ZrSiC2 (space group P3m1)
functional: PBEsol
formation energy: -0.04 eV per atom

Al3N2P (space group P3m1)
functional: PBE
formation energy: -0.84 eV per atom

SnSi3Ge4 (space group P-43m)
functional: MACE-MPA-0 (machine-learned potential)
formation energy: 0.07 eV per atom

Co6TiSi6 (space group P6/mmm)
functional: PET-OMat-S (machine-learned potential)
formation energy: -0.57 eV per atom

NiFeB (space group Ima2)
functional: PBEsol
formation energy: -0.30 eV per atom

tetragonal AuCsI3 perovskite (space group I4/mmm)
functional: PBEsol
formation energy: -0.91 eV per atom

SnPbSi4C5Ge (space group Cm)
functional: LAK
remark: doubtful: it includes the strain energy of another functional's geometry
formation energy: 0.59 eV per atom

Al2LiNaO4 (space group C222_1)
functional: PBE
formation energy: -2.62 eV per atom